r2SCAN predicts that monoclinic Ca₂Rh₃As₂ (C2/m, No. 12) has an abs. cross section per particle volume (small sphere in water, 400–700 nm) of 20 μm²/μm³ and an abs. cross section per particle volume (small sphere in water, 700–1350 nm) of 6.6 μm²/μm³.
r2SCAN+rVV10 predicts that monoclinic TaPd₂Te₃ (P2₁/m, No. 11) has an abs. cross section per particle volume (small sphere in water, 400–700 nm) of 12 μm²/μm³ and an abs. cross section per particle volume (small sphere in water, 700–1350 nm) of 5.4 μm²/μm³.
r2SCAN gives monoclinic Y₄Ni₄Ga (C2/m, No. 12) an abs. cross section per particle volume (small sphere in water, 400–700 nm) of 18 μm²/μm³ and an abs. cross section per particle volume (small sphere in water, 700–1350 nm) of 5.8 μm²/μm³.
r2SCAN gives hexagonal LaZnSn (P6₃/mmc, No. 194) an abs. cross section per particle volume (small sphere in water, 400–700 nm) of 14 μm²/μm³ and an abs. cross section per particle volume (small sphere in water, 700–1350 nm) of 3.9 μm²/μm³.
r2SCAN gives CaPd2Sn (R-3m) an abs. cross section per particle volume (small sphere in water, 400–700 nm) of 34 μm²/μm³ and an abs. cross section per particle volume (small sphere in water, 700–1350 nm) of 10 μm²/μm³.
r2SCAN gives Sc3Ru3AlGe2 (P-62m) an abs. cross section per particle volume (small sphere in water, 400–700 nm) of 11 μm²/μm³ and an abs. cross section per particle volume (small sphere in water, 700–1350 nm) of 3.5 μm²/μm³.
r2SCAN predicts that monoclinic Zn₁₁AlSn (C2/m, No. 12) has an abs. cross section per particle volume (small sphere in water, 400–700 nm) of 3.8 μm²/μm³ and an abs. cross section per particle volume (small sphere in water, 700–1350 nm) of 1.1 μm²/μm³.
r2SCAN+rVV10 gives tetragonal Sr₃SbSe₄ (I4/mmm, No. 139) an abs. cross section per particle volume (small sphere in water, 400–700 nm) of 13 μm²/μm³ and an abs. cross section per particle volume (small sphere in water, 700–1350 nm) of 26 μm²/μm³.
r2SCAN gives LaRu2Si2 (I4/mmm) an abs. cross section per particle volume (small sphere in water, 400–700 nm) of 16 μm²/μm³ and an abs. cross section per particle volume (small sphere in water, 700–1350 nm) of 7.6 μm²/μm³.
r2SCAN predicts that monoclinic La₄Ni₂Au₅ (P2/m, No. 10) has an abs. cross section per particle volume (small sphere in water, 400–700 nm) of 21 μm²/μm³ and an abs. cross section per particle volume (small sphere in water, 700–1350 nm) of 6.6 μm²/μm³.
r2SCAN gives MgTi3N (Pm-3m) an abs. cross section per particle volume (small sphere in water, 400–700 nm) of 15 μm²/μm³ and an abs. cross section per particle volume (small sphere in water, 700–1350 nm) of 5.0 μm²/μm³.
r2SCAN predicts that orthorhombic BaIr₂Ge₂ (Fddd, No. 70) has an abs. cross section per particle volume (small sphere in water, 400–700 nm) of 15 μm²/μm³ and an abs. cross section per particle volume (small sphere in water, 700–1350 nm) of 9.1 μm²/μm³.
r2SCAN predicts that TaNb14Pd (Cmmm) has an abs. cross section per particle volume (small sphere in water, 400–700 nm) of 13 μm²/μm³ and an abs. cross section per particle volume (small sphere in water, 700–1350 nm) of 3.3 μm²/μm³.
r2SCAN gives tetragonal Hf₂Pd₃Cu (P4mm, No. 99) an abs. cross section per particle volume (small sphere in water, 400–700 nm) of 11 μm²/μm³ and an abs. cross section per particle volume (small sphere in water, 700–1350 nm) of 10 μm²/μm³.
r2SCAN predicts that hexagonal LaRh₆SiAs₃ (P6̄m2, No. 187) has an abs. cross section per particle volume (small sphere in water, 400–700 nm) of 12 μm²/μm³ and an abs. cross section per particle volume (small sphere in water, 700–1350 nm) of 4.8 μm²/μm³.
r2SCAN predicts that orthorhombic CaYbZn₄ (Imm2, No. 44) has an abs. cross section per particle volume (small sphere in water, 400–700 nm) of 21 μm²/μm³ and an abs. cross section per particle volume (small sphere in water, 700–1350 nm) of 4.5 μm²/μm³.